Simulation summary

gas-phase ligand-exchange reaction Pt(CH3)2(CO)2 + Zn(C2H5)2 → Pt(C2H5)(CH3)(CO)2 + Zn(C2H5)(CH3) | PBE0-D3(BJ)//ωB97X-D3(BJ) (remark: not checked against measurements) | enthalpy of reaction at 298 K: -10.8 kJ mol⁻¹
gas-phase reaction Si(CH3)3(OC(CH3)(CHC(CH3)(O))) → Si(CH3)3(OC(CH2)(CHC(CH3)(O))) + H | r²SCAN+rVV10//PBE0-D3(BJ) (remark: not checked against measurements) | reaction enthalpy at 298 K: 353.0 kJ mol⁻¹
gas-phase reaction Ga(NHtBu)3 → Ga(NH2)(NHtBu)2 + Me2C=CH2 | CCSD(T)//PBE0-D3(BJ) (remark: not checked against measurements) | reaction enthalpy at 298 K: 61.9 kJ mol⁻¹
gas-phase reaction CHF3 → CHF2 + F | PBE0-D3(BJ) (remark: not checked against measurements) | reaction enthalpy at 298 K: 514.6 kJ mol⁻¹ | ΔS_rxn (298 K, 1 bar): 155 J/(mol K)
gas-phase reaction AlH(CH3)F → AlH(CH3) + F | RPBE//PBE0-D3(BJ) (remark: not checked against measurements) | reaction enthalpy at 298 K: 634.0 kJ mol⁻¹
gas-phase reaction IrH(CO)4 → IrH(CO)3 + CO | RPBE//PBE0-D3(BJ) (remark: not checked against measurements) | reaction enthalpy at 298 K: 89.7 kJ mol⁻¹
gas-phase reaction C2H6 → 2 CH3 | CCSD(T)//PBE0-D3(BJ) | reaction enthalpy at 298 K: 372.4 kJ mol⁻¹
the gas-phase silylation Ru(C2H5)Cp(CO)2 + Si2H6 → Ru(SiH3)Cp(CO)2 + SiH3CH2CH3 | PW6B95-D3(BJ)//ωB97X-D3(BJ) (remark: not checked against measurements) | enthalpy of reaction at 298 K: -117.3 kJ mol⁻¹